ScPt2Sn in Cmcm by DFT-r2SCAN -> DOS at EF with SOC 0.31 per eV per atom